Relaxed structures from a DFT study of interstitial V at the Frank partial of interstitial type in Si (Fd-3m)

They can include metastable forms and reference structures, such as a clean host or a free molecule. Learned potentials proposed many of the starting structures, and made any amorphous part.

The defect in the dipole's cell (Si624V, charge +2, net moment 3 μB), relaxed in r2SCAN:
625
Lattice="20.0514 -20.3168 -0.0005 20.2121 20.3168 -0.0013 0 0 15.3992" pbc="T T T"
Si 25.357 -12.396 0.019
Si 18.648 -9.758 0.017
Si 14.119 -9.159 0.003
Si 20.898 -9.012 0.038
Si 14.133 -6.768 0.042
Si 25.549 6.805 0.024
Si 18.796 9.023 0.039
Si 25.578 9.198 0.001
Si 21.043 9.773 0.017
Si 14.336 12.397 0.019
Si 25.371 -10.053 0.056
Si 27.656 -9.529 0.099
Si 27.653 -7.148 0.113
Si 20.919 -6.66 0.076
Si 29.917 -6.572 0.126
Si 23.201 -5.979 0.096
Si 16.369 -5.898 0.066
Si 23.237 -3.601 0.131
Si 16.378 -3.518 0.116
Si 11.799 -2.809 0.119
Si 18.657 -2.74 0.124
Si 21.032 2.755 0.13
Si 27.913 2.846 0.097
Si 23.315 3.534 0.099
Si 16.449 3.606 0.138
Si 23.323 5.918 0.068
Si 16.492 5.981 0.099
Si 9.776 6.559 0.13
Si 18.769 6.672 0.078
Si 12.04 7.141 0.117
Si 12.037 9.522 0.1
Si 14.32 10.054 0.057
Si 29.941 -4.176 0.164
Si 25.531 -2.914 0.167
Si 18.697 -0.369 0.188
Si 20.97 0.385 0.171
Si 14.163 2.895 0.166
Si 9.757 4.163 0.175
Si 25.512 -0.494 0.264
Si 27.873 0.252 0.282
Si 14.173 0.475 0.278
Si 11.912 -0.294 0.425
Si 8.3 -1.337 1.471
Si 31.37 1.357 1.489
Si 6.011 -1.135 1.597
Si 33.664 1.146 1.612
Si 35.831 -1.946 1.746
Si 33.717 -1.115 1.67
Si 5.953 1.126 1.655
Si 3.842 1.956 1.739
Si 37.808 1.981 1.736
Si 22.085 18.35 1.732
Si 19.744 -19.147 1.752
Si 17.561 -15.995 1.838
Si 6.386 -4.763 1.84
Si 8.504 -3.631 1.839
Si 31.206 3.657 1.838
Si 33.321 4.793 1.841
Si 22.129 16.009 1.834
Si 19.937 19.158 1.751
Si 24.117 -16.062 1.869
Si 19.756 -15.204 1.855
Si 26.441 -13.253 1.943
Si 13.084 -13.199 1.868
Si 19.753 -12.873 1.898
Si 15.268 -12.226 1.889
Si 21.988 -12.147 1.919
Si 15.274 -9.869 1.925
Si 10.814 -9.561 1.891
Si 17.503 -9.017 1.946
Si 10.857 -7.184 1.887
Si 33.331 -4.737 1.897
Si 35.624 -4.247 1.869
Si 6.362 4.738 1.897
Si 28.857 7.241 1.886
Si 22.192 9.036 1.946
Si 28.889 9.617 1.89
Si 24.419 9.895 1.924
Si 17.704 12.155 1.919
Si 24.43 12.252 1.886
Si 19.938 12.885 1.897
Si 26.613 13.228 1.865
Si 13.251 13.254 1.944
Si 19.935 15.216 1.854
Si 28.739 -10.444 2.029
Si 22.008 -9.811 1.96
Si 24.284 -9.189 1.983
Si 31.001 -7.499 2.037
Si 24.303 -6.826 2.018
Si 17.516 -6.656 1.987
Si 26.587 -6.224 2.043
Si 12.979 -6.026 1.97
Si 19.78 -5.886 2.006
Si 12.966 -3.591 2.034
Si 19.803 -3.522 2.047
Si 15.227 -2.734 2.049
Si 19.878 3.535 2.049
Si 26.733 3.695 2.028
Si 19.91 5.898 2.006
Si 26.715 6.126 1.965
Si 13.106 6.207 2.046
Si 22.171 6.674 1.988
Si 15.385 6.828 2.02
Si 8.693 7.493 2.04
Si 15.408 9.19 1.984
Si 17.682 9.82 1.96
Si 10.954 10.439 2.029
Si 26.621 -3.819 2.076
Si 28.895 -3.18 2.123
Si 22.098 -2.807 2.065
Si 22.055 -0.43 2.12
Si 17.567 0.425 2.123
Si 17.591 2.8 2.066
Si 24.454 2.77 2.055
Si 10.791 3.156 2.135
Si 13.069 3.801 2.082
Si 15.3 -0.34 2.176
Si 24.319 0.316 2.163
V 26.726 1.117 2.231
Si 28.841 -0.735 2.399
Si 10.877 0.719 2.424
Si 8.825 -0.068 3.334
Si 30.852 0.093 3.368
Si 5.034 -1.925 3.543
Si 32.518 -1.592 3.591
Si 2.878 -1.159 3.647
Si 36.804 1.17 3.65
Si 7.152 1.597 3.575
Si 34.649 1.945 3.553
Si 20.757 -18.343 3.681
Si 36.837 -1.143 3.666
Si 2.843 1.154 3.663
Si 18.925 18.354 3.68
Si 20.831 -16.001 3.775
Si 23.048 -15.264 3.797
Si 16.47 -15.225 3.77
Si 23.077 -12.951 3.841
Si 16.431 -12.904 3.81
Si 18.645 -12.099 3.827
Si 11.958 -10.22 3.818
Si 9.708 -6.535 3.803
Si 5.181 -4.214 3.755
Si 9.727 -4.145 3.787
Si 32.249 -3.881 3.819
Si 7.444 3.881 3.819
Si 29.988 4.193 3.776
Si 34.513 4.234 3.76
Si 29.994 6.582 3.806
Si 32.131 7.733 3.796
Si 27.741 10.258 3.819
Si 21.05 12.114 3.825
Si 27.784 12.623 3.795
Si 23.262 12.923 3.807
Si 16.614 12.958 3.841
Si 23.225 15.244 3.765
Si 16.643 15.272 3.797
Si 18.858 16.012 3.774
Si 25.357 -12.396 3.869
Si 25.371 -10.052 3.907
Si 18.648 -9.758 3.868
Si 14.12 -9.159 3.854
Si 20.897 -9.012 3.888
Si 14.134 -6.768 3.892
Si 20.919 -6.661 3.928
Si 23.2 -5.979 3.948
Si 16.369 -5.897 3.916
Si 23.322 5.919 3.915
Si 16.492 5.981 3.948
Si 18.769 6.672 3.929
Si 25.552 6.799 3.906
Si 18.796 9.023 3.888
Si 25.579 9.194 3.852
Si 21.043 9.773 3.868
Si 14.32 10.055 3.907
Si 14.336 12.398 3.87
Si 27.656 -9.528 3.951
Si 27.653 -7.146 3.968
Si 29.916 -6.568 3.976
Si 29.939 -4.17 4.02
Si 23.239 -3.602 3.991
Si 16.379 -3.518 3.967
Si 25.532 -2.914 4.003
Si 11.799 -2.809 3.97
Si 18.658 -2.739 3.979
Si 18.7 -0.368 4.042
Si 21.029 2.755 3.977
Si 14.163 2.895 4.016
Si 27.921 2.875 3.998
Si 23.308 3.536 3.986
Si 16.449 3.606 3.989
Si 9.757 4.163 4.025
Si 9.776 6.56 3.98
Si 12.04 7.141 3.967
Si 12.037 9.523 3.95
Si 25.526 -0.495 4.125
Si 20.974 0.385 4.056
Si 14.173 0.475 4.128
Si 11.912 -0.294 4.275
Si 27.856 0.282 4.327
Si 8.299 -1.337 5.321
Si 31.392 1.369 5.344
Si 6.011 -1.135 5.447
Si 33.728 -1.112 5.513
Si 5.952 1.126 5.505
Si 33.68 1.15 5.457
Si 19.745 -19.148 5.601
Si 35.84 -1.946 5.592
Si 3.841 1.955 5.589
Si 37.81 1.981 5.585
Si 22.085 18.349 5.581
Si 19.937 19.158 5.6
Si 24.117 -16.062 5.719
Si 17.561 -15.995 5.689
Si 19.756 -15.204 5.705
Si 13.083 -13.199 5.72
Si 19.754 -12.873 5.748
Si 15.267 -12.227 5.739
Si 10.811 -9.566 5.742
Si 10.856 -7.188 5.737
Si 6.386 -4.763 5.69
Si 33.331 -4.737 5.748
Si 35.624 -4.246 5.719
Si 8.504 -3.631 5.689
Si 31.185 3.665 5.697
Si 6.361 4.738 5.747
Si 33.307 4.792 5.69
Si 28.843 7.224 5.742
Si 28.889 9.603 5.742
Si 24.431 12.251 5.736
Si 19.938 12.884 5.746
Si 26.613 13.228 5.716
Si 19.936 15.215 5.703
Si 22.13 16.008 5.684
Si 26.441 -13.253 5.793
Si 21.988 -12.146 5.769
Si 15.273 -9.87 5.776
Si 22.008 -9.811 5.81
Si 24.284 -9.187 5.834
Si 17.502 -9.017 5.796
Si 17.518 -6.655 5.837
Si 12.978 -6.028 5.82
Si 26.724 6.062 5.824
Si 22.172 6.672 5.84
Si 22.193 9.034 5.795
Si 15.408 9.19 5.834
Si 17.683 9.82 5.81
Si 24.42 9.894 5.776
Si 17.705 12.155 5.768
Si 13.251 13.255 5.794
Si 28.739 -10.444 5.879
Si 31.001 -7.497 5.888
Si 24.304 -6.824 5.871
Si 26.584 -6.21 5.894
Si 19.781 -5.883 5.856
Si 26.621 -3.8 5.932
Si 12.966 -3.592 5.884
Si 19.811 -3.519 5.898
Si 22.101 -2.791 5.917
Si 15.227 -2.735 5.899
Si 17.592 2.799 5.916
Si 24.47 2.757 5.907
Si 19.879 3.534 5.901
Si 26.721 3.625 5.903
Si 13.069 3.801 5.931
Si 19.911 5.897 5.856
Si 13.106 6.207 5.895
Si 15.386 6.827 5.87
Si 8.693 7.494 5.89
Si 10.954 10.44 5.878
Si 28.901 -3.174 5.979
Si 22.134 -0.415 5.969
Si 15.301 -0.34 6.026
Si 17.567 0.424 5.975
Si 24.403 0.366 6.023
Si 10.791 3.156 5.984
Si 28.839 -0.744 6.33
Si 10.877 0.719 6.274
Si 8.825 -0.067 7.184
Si 30.88 0.085 7.202
Si 5.033 -1.925 7.394
Si 32.541 -1.591 7.438
Si 7.152 1.596 7.424
Si 34.654 1.944 7.405
Si 20.756 -18.343 7.531
Si 2.877 -1.159 7.497
Si 36.839 -1.143 7.516
Si 2.842 1.154 7.513
Si 36.808 1.17 7.5
Si 18.926 18.354 7.53
Si 20.83 -16.002 7.626
Si 23.047 -15.264 7.647
Si 16.466 -15.226 7.618
Si 5.181 -4.214 7.605
Si 9.727 -4.146 7.637
Si 29.965 4.18 7.645
Si 34.508 4.233 7.607
Si 32.125 7.728 7.648
Si 27.785 12.62 7.644
Si 23.226 15.243 7.615
Si 16.644 15.271 7.646
Si 18.859 16.011 7.624
Si 23.077 -12.951 7.691
Si 16.431 -12.904 7.66
Si 25.357 -12.395 7.719
Si 18.644 -12.099 7.676
Si 11.956 -10.225 7.668
Si 18.648 -9.759 7.718
Si 14.118 -9.161 7.704
Si 20.896 -9.012 7.738
Si 14.134 -6.769 7.742
Si 9.707 -6.536 7.652
Si 32.249 -3.877 7.669
Si 7.444 3.881 7.668
Si 29.99 6.569 7.657
Si 25.558 6.795 7.744
Si 18.796 9.022 7.738
Si 25.58 9.188 7.702
Si 21.044 9.772 7.717
Si 27.739 10.256 7.667
Si 21.05 12.113 7.675
Si 14.337 12.397 7.719
Si 23.262 12.922 7.657
Si 16.614 12.958 7.69
Si 25.371 -10.052 7.757
Si 27.655 -9.524 7.8
Si 27.653 -7.142 7.816
Si 20.92 -6.661 7.777
Si 29.917 -6.565 7.827
Si 23.198 -5.975 7.798
Si 16.369 -5.898 7.766
Si 23.241 -3.599 7.838
Si 16.381 -3.518 7.816
Si 11.799 -2.81 7.819
Si 18.659 -2.738 7.826
Si 21.034 2.752 7.827
Si 27.901 2.837 7.829
Si 23.309 3.537 7.823
Si 16.449 3.606 7.839
Si 23.327 5.917 7.766
Si 16.492 5.981 7.798
Si 9.776 6.56 7.83
Si 18.77 6.672 7.779
Si 12.04 7.141 7.817
Si 12.038 9.522 7.799
Si 14.321 10.054 7.757
Si 29.94 -4.169 7.874
Si 25.526 -2.89 7.863
Si 18.712 -0.367 7.887
Si 20.99 0.38 7.887
Si 14.163 2.895 7.865
Si 9.757 4.163 7.875
Si 25.522 -0.469 7.978
Si 14.174 0.474 7.978
Si 11.913 -0.294 8.124
Si 27.772 0.32 8.132
Si 8.299 -1.337 9.171
Si 31.394 1.363 9.185
Si 6.011 -1.135 9.296
Si 33.68 1.148 9.307
Si 35.846 -1.948 9.444
Si 33.738 -1.113 9.367
Si 5.952 1.126 9.355
Si 3.841 1.955 9.439
Si 37.809 1.98 9.438
Si 22.084 18.349 9.432
Si 19.744 -19.148 9.453
Si 17.558 -15.995 9.538
Si 6.386 -4.764 9.539
Si 8.504 -3.632 9.539
Si 31.193 3.659 9.542
Si 33.31 4.79 9.542
Si 22.129 16.008 9.534
Si 19.935 19.158 9.452
Si 24.117 -16.062 9.569
Si 19.754 -15.204 9.555
Si 26.441 -13.253 9.643
Si 13.082 -13.201 9.569
Si 19.753 -12.873 9.597
Si 15.266 -12.228 9.589
Si 21.988 -12.147 9.618
Si 15.273 -9.871 9.625
Si 10.81 -9.568 9.591
Si 17.502 -9.018 9.646
Si 10.856 -7.19 9.587
Si 33.333 -4.736 9.595
Si 35.627 -4.248 9.569
Si 6.362 4.738 9.597
Si 28.838 7.223 9.588
Si 22.193 9.035 9.645
Si 28.887 9.601 9.59
Si 24.42 9.892 9.624
Si 17.705 12.155 9.618
Si 24.431 12.25 9.586
Si 19.938 12.883 9.596
Si 26.613 13.227 9.565
Si 13.252 13.255 9.643
Si 19.936 15.215 9.553
Si 28.739 -10.443 9.728
Si 22.008 -9.811 9.659
Si 24.284 -9.187 9.683
Si 31.003 -7.501 9.734
Si 24.305 -6.823 9.718
Si 17.517 -6.656 9.687
Si 26.584 -6.207 9.743
Si 12.978 -6.028 9.67
Si 19.779 -5.883 9.705
Si 12.967 -3.592 9.734
Si 19.81 -3.52 9.746
Si 15.227 -2.735 9.748
Si 24.467 2.751 9.749
Si 19.879 3.533 9.747
Si 26.721 3.62 9.737
Si 19.913 5.896 9.706
Si 26.719 6.057 9.67
Si 13.107 6.207 9.745
Si 22.174 6.673 9.687
Si 15.386 6.827 9.72
Si 8.693 7.494 9.739
Si 15.409 9.19 9.684
Si 17.683 9.82 9.66
Si 10.954 10.438 9.727
Si 26.622 -3.8 9.776
Si 28.898 -3.157 9.825
Si 22.097 -2.789 9.763
Si 22.122 -0.413 9.82
Si 17.573 0.423 9.82
Si 17.593 2.799 9.765
Si 10.792 3.156 9.834
Si 13.07 3.801 9.781
Si 15.305 -0.34 9.874
Si 24.383 0.356 9.871
Si 28.822 -0.716 10.109
Si 10.877 0.719 10.123
Si 8.826 -0.068 11.033
Si 30.862 0.078 11.037
Si 5.033 -1.925 11.243
Si 32.532 -1.589 11.283
Si 2.877 -1.159 11.347
Si 7.152 1.596 11.274
Si 34.649 1.943 11.256
Si 20.755 -18.344 11.383
Si 36.837 -1.143 11.37
Si 2.842 1.154 11.364
Si 36.803 1.17 11.353
Si 18.925 18.354 11.383
Si 20.83 -16.002 11.475
Si 23.047 -15.264 11.496
Si 16.466 -15.226 11.47
Si 23.077 -12.951 11.54
Si 16.431 -12.905 11.509
Si 18.644 -12.099 11.526
Si 11.956 -10.225 11.517
Si 9.707 -6.536 11.501
Si 5.181 -4.214 11.455
Si 9.727 -4.146 11.486
Si 32.251 -3.877 11.516
Si 7.444 3.881 11.518
Si 29.966 4.179 11.485
Si 34.508 4.233 11.459
Si 29.99 6.569 11.5
Si 32.125 7.728 11.495
Si 27.739 10.256 11.515
Si 21.05 12.112 11.526
Si 27.785 12.62 11.494
Si 23.261 12.922 11.506
Si 16.614 12.958 11.541
Si 23.226 15.244 11.465
Si 16.644 15.271 11.497
Si 18.859 16.011 11.474
Si 25.357 -12.396 11.568
Si 25.371 -10.053 11.605
Si 18.648 -9.759 11.567
Si 27.655 -9.526 11.649
Si 14.117 -9.161 11.553
Si 20.896 -9.012 11.587
Si 14.133 -6.769 11.591
Si 20.919 -6.661 11.626
Si 23.198 -5.976 11.645
Si 16.368 -5.898 11.615
Si 23.326 5.918 11.615
Si 16.492 5.981 11.648
Si 18.77 6.671 11.626
Si 25.558 6.795 11.588
Si 18.796 9.022 11.588
Si 25.58 9.188 11.552
Si 12.038 9.522 11.649
Si 21.044 9.771 11.567
Si 14.321 10.054 11.607
Si 14.336 12.397 11.569
Si 27.652 -7.144 11.662
Si 29.918 -6.573 11.672
Si 29.943 -4.179 11.702
Si 23.24 -3.6 11.683
Si 16.38 -3.518 11.666
Si 25.525 -2.892 11.708
Si 11.799 -2.81 11.668
Si 18.658 -2.738 11.675
Si 18.709 -0.367 11.74
Si 20.984 0.38 11.736
Si 21.031 2.752 11.676
Si 27.9 2.837 11.666
Si 14.164 2.895 11.715
Si 23.305 3.538 11.659
Si 16.451 3.605 11.688
Si 9.757 4.163 11.724
Si 9.776 6.559 11.679
Si 12.04 7.141 11.667
Si 25.517 -0.471 11.82
Si 14.174 0.474 11.826
Si 27.766 0.319 11.931
Si 11.913 -0.294 11.973
Si 8.299 -1.337 13.02
Si 31.378 1.36 13.025
Si 6.011 -1.135 13.146
Si 33.723 -1.113 13.216
Si 5.953 1.126 13.204
Si 33.667 1.149 13.158
Si 19.742 -19.148 13.304
Si 35.835 -1.946 13.296
Si 3.842 1.955 13.288
Si 37.806 1.98 13.289
Si 22.084 18.349 13.282
Si 19.936 19.158 13.303
Si 24.117 -16.062 13.418
Si 17.561 -15.995 13.387
Si 19.756 -15.204 13.404
Si 13.082 -13.201 13.417
Si 19.753 -12.873 13.447
Si 15.266 -12.228 13.438
Si 10.811 -9.567 13.44
Si 10.856 -7.189 13.436
Si 6.386 -4.763 13.389
Si 33.331 -4.737 13.444
Si 35.624 -4.247 13.419
Si 8.504 -3.631 13.388
Si 31.187 3.657 13.386
Si 6.361 4.738 13.446
Si 33.307 4.791 13.393
Si 28.841 7.223 13.434
Si 28.888 9.602 13.439
Si 24.43 12.253 13.435
Si 19.938 12.884 13.446
Si 26.613 13.229 13.414
Si 19.935 15.215 13.404
Si 22.129 16.008 13.384
Si 26.441 -13.254 13.492
Si 21.988 -12.146 13.468
Si 15.273 -9.871 13.475
Si 22.008 -9.811 13.509
Si 24.284 -9.188 13.533
Si 17.502 -9.017 13.495
Si 17.517 -6.656 13.536
Si 12.978 -6.028 13.519
Si 26.722 6.061 13.516
Si 22.172 6.671 13.535
Si 22.193 9.034 13.497
Si 15.408 9.19 13.534
Si 17.682 9.82 13.51
Si 24.419 9.896 13.471
Si 17.704 12.155 13.468
Si 13.251 13.254 13.493
Si 28.739 -10.445 13.577
Si 31.002 -7.5 13.584
Si 24.304 -6.824 13.566
Si 26.585 -6.213 13.592
Si 19.78 -5.884 13.554
Si 26.618 -3.803 13.619
Si 12.966 -3.592 13.584
Si 19.809 -3.52 13.595
Si 22.098 -2.791 13.61
Si 15.226 -2.735 13.597
Si 17.593 2.799 13.617
Si 24.466 2.753 13.586
Si 19.881 3.534 13.596
Si 26.714 3.621 13.574
Si 13.07 3.8 13.631
Si 19.911 5.897 13.556
Si 13.106 6.207 13.595
Si 15.386 6.827 13.569
Si 8.693 7.493 13.589
Si 10.954 10.438 13.577
Si 28.905 -3.199 13.661
Si 22.123 -0.416 13.668
Si 15.3 -0.34 13.724
Si 17.565 0.424 13.668
Si 24.388 0.362 13.717
Si 10.791 3.156 13.684
Si 28.861 -0.755 13.855
Si 10.877 0.719 13.973
Si 8.826 -0.068 14.883
Si 30.856 0.089 14.893
Si 5.034 -1.925 15.093
Si 32.522 -1.591 15.137
Si 7.153 1.596 15.124
Si 34.64 1.941 15.106
Si 20.757 -18.343 15.231
Si 2.879 -1.159 15.197
Si 36.833 -1.144 15.22
Si 2.843 1.154 15.213
Si 36.797 1.169 15.203
Si 18.922 18.354 15.232
Si 20.831 -16.001 15.325
Si 23.048 -15.264 15.346
Si 16.47 -15.226 15.318
Si 5.181 -4.214 15.305
Si 9.727 -4.145 15.336
Si 29.985 4.189 15.345
Si 34.513 4.232 15.305
Si 29.993 6.578 15.349
Si 32.13 7.732 15.346
Si 27.784 12.624 15.343
Si 23.225 15.244 15.315
Si 16.643 15.272 15.347
Si 18.858 16.012 15.324
Si 23.077 -12.951 15.39
Si 16.431 -12.904 15.359
Si 18.645 -12.099 15.376
Si 11.957 -10.221 15.367
Si 9.708 -6.534 15.351
Si 32.25 -3.88 15.368
Si 7.444 3.881 15.368
Si 27.74 10.26 15.363
Si 21.05 12.114 15.375
Si 23.261 12.923 15.356
Si 16.614 12.958 15.39
